crystal, system, functional, remark, result
gaseous Mg(OAc), name: (acetato)magnesium, ωB97M-V//ωB97X-D3(BJ), -, cation relaxation energy (E_relaxed − E_neutral geometry) -0.16 eV; change in anion energy upon geometry optimization from the neutral structure -0.14 eV
"BMe3 adsorbed on hydroxylated monoclinic HfO2(-111), with 2.3 terminal OH and 2.3 bridging OH per nm²", "adsorbed without dissociation, 0.76/nm²", RPBE-D3//r2SCAN+rVV10, not checked against measurements, "energy of adsorption, negative when adsorption is favorable -0.76 eV"
anatase TiO2 co-doped with 2 La substituting for Ti and 2 interstitial H per 8 formula units, "energetically most favorable arrangement found, stress-free (P-1), referred to the ideal anatase cell with a ≤ b", DFT-LDA, not checked against measurements; the anatase cell is partly reconstructed, lattice parameter a 3.692 Å; length of lattice vector b 3.928 Å; lattice constant c 10.804 Å; unit-cell volume per formula unit (V/Z) 38.40 Å3; greatest deviation of any interaxial angle from 90° 10.6 deg
uncovered (110) face of tungsten, "surface W atom (bonded to 10 W, and to Cl of the adsorbate; level with the adsorbate-free surface's top heavy atom; one of 2 alike) beside reacted HCl (split into Cl (on W) and H (on W)), areal coverage of 0.88 per square nanometer", r2SCAN+rVV10, other products may be lower, W-W bond length (min) 2.67 Å; max. W-W bond distance 3.18 Å; bond length between surface W and adsorbate Cl 2.48 Å